compound, symmetry, case, expt., method, remark, result
LaBiCu2O2Se2, P4mm, Zr on La's site, -, HSE06, -, ε(+1/0) − Ev 1.01 eV; donor ionization energy (+1/0) 0.00 eV
(BixSb1−x)2S3 (x = 0.896), No. 62, randomly mixed alloy, -, HSE06, -, computed band gap including spin-orbit coupling 1.49 eV; computed Eg (direct) 2.05 eV; computed bowing constant of the band gap 0.69 eV; optical bowing coefficient including spin–orbit interaction 0.83 eV
O3W(010) surface, No. 57, "O-terminated, with W beneath, from the bulk band edges", O3W (P21/c): electron affinity 6.4 eV, HSE06, -, electron affinity χ 6.0 eV
MgHg2S3, Imm2, Cr on Mg's site, -, r²SCAN+rVV10 with HSE06 band edges, -, ε(+2/+1) − Ev 0.55 eV; Ec − ε(+2/+1) 0.99 eV; ε(+1/0) − Ev 1.16 eV; donor ionization energy (+1/0) 0.38 eV
Al2Ca2O9Sn2, No. 60, Si_Al center, -, DD-RSH-CAM, further charges may be stable, ε(+1/-1) − Ev 6.23 eV; Ec − ε(+1/-1) 0.42 eV
CdTe, P6422, I on Te's site, "CdTe (F-43m): defect level below the conduction band 14 meV (for I, donor, Te site, photoluminescence)", HSE06, -, ε(+1/0) − Ev 0.92 eV; donor ionization energy (+1/0) 0.00 eV
Al4Sb3As, P-43m, "Sb vacancy, in the growth that favours it most", -, r²SCAN+rVV10 with HSE06 band edges, further charges may be stable, E_form at the VBM (q = -3) 7.02 eV
Ag3NSeO3, R3c, "(10-11) surface, ending in half a plane of O over O and Ag, from the bulk band edges", -, r²SCAN, -, electron affinity χ 4.8 eV
AlGaSn2Sr3(011) surface, No. 44, "Sr-terminated, with Sn and Ga beneath", -, r²SCAN, -, workfunction 2.6 eV
CoFe7(112) surface, No. 12, "CoFe7-terminated, with CoFe7 beneath", -, r²SCAN, -, Δz of surface Fe (positive away from the slab center) -0.01 Å; Δz of surface Co (positive away from the slab center) -0.10 Å
MgO5Zr2(001) surface, No. 63, "O-terminated, with ZrO beneath, from the bulk band edges", -, r²SCAN, -, electron affinity χ 1.8 eV
tetragonal MoO2, -, "V_Mo^0 center, Mo-rich limit", -, r²SCAN+U, -, unrelaxed formation energy E_f 8.47 eV; change in net magnetic moment -6 Bohr magnetons
rutile GeO2, -, As_Ge–As_Ge, -, r²SCAN, -, metastable ε(+2/+1) − Ev 2.33 eV; metastable ε(+1/0) − Ev 2.05 eV
CdCs2Se8Sn3, No. 19, -, "density 4.845 g/cm³ (orthorhombic, X-ray density)", r²SCAN+rVV10, -, convex hull distance ΔE_hull 0.0 meV atom⁻¹; cohesive energy of the solid 3.28 eV/atom; theoretical density 4.85 g/cm3; SOC-corrected formation energy -0.788 eV/atom
PSbSr2Zn, No. 11, "P_Sb center, at the chemical potential limit most favorable to the defect", -, r²SCAN+rVV10 with HSE06 band edges, -, defect formation energy at mid-gap 0.48 eV
O12Y4Zr3, No. 2, H_i center, -, r²SCAN with HSE06 band edges, further charges may be stable, ε(+1/-1) − Ev 3.52 eV; Ec − ε(+1/-1) 2.31 eV